Na2LiIrCl6 (R3), neutral H interstitial (H_i), simulation box of 40 atoms
functional: DFT-r2SCAN
remark: doubtful: the result may have an error that comes from the set-up or the analysis
maximum spin magnetic moment on a single atom: 0.316 μ_B

Ni3PtPd3Al (C2/c)
functional: DFT-PBEsol
V/N: 13.0 Å³/atom

Ca2Mg3La (P4/mmm)
functional: r2SCAN+SOC
heat of formation: -0.09 eV/atom

V (Im-3m), Pt substituting for V, 6.25% Pt
functional: DFT-HSE06
electronic DOS in a window of about ±0.4 eV centered on the Fermi energy: 1.047 states/eV per atom

KCNSe(010) surface (Pbcm), film thickness 6.7 Å
functional: HSE06@PBE
E_vac − E_CBM: 1.66 eV

Pb3O4 (P42/mbc), Cd substituting for Pb (6-fold site), 1 in 12
functional: mTASK
remark: doubtful: the moment doesn't fit the electron count, so bands are partly filled on this k-mesh
computed max. energy gap near E_F: 1.752 eV
computed E_LUMO − E_HOMO: 0.000 eV
experiment: undoped Pb3O4 (red lead, P42/mbc): band gap 2.14 eV

PrMn2Ge2 (I4/mmm)
functional: DFT-r2SCAN
magnetic moment: 2.06 μB/atom
experiment: saturation moment per atom 0.78 μB (ThCr2Si2 type, powder, 4.2 K, at 20 kOe, Faraday method)

ScGeBiTe4 (R3m), sheet, 1 layer
functional: DFT-HSE06
computed minimum direct band gap: 1.285 eV

W2Pt4Ni3(001) surface (C2/m), film thickness 15.1 Å
functional: WC
remark: doubtful: it includes the strain energy of another functional's geometry
specific surface energy: 2.86 J m-2

MgZr3Co2(110) surface (P4/mmm), film thickness 6.5 Å
functional: DFT-PBEsol
work function: 3.76 eV

La2CuZn4Ga3 (C222), Ag incorporated on the Zn sublattice (AgZn) (site 3 of 3), substitution level 1/12
functional: DFT-PBEsol
electronic DOS in a window of about ±0.4 eV centered on the Fermi energy: 0.458 states/eV per atom

IrCo2Ni2Al5(110) surface (P4mm), film thickness 4.1 Å
functional: DFT-PBEsol
magnetic moment: 0.04 μB/atom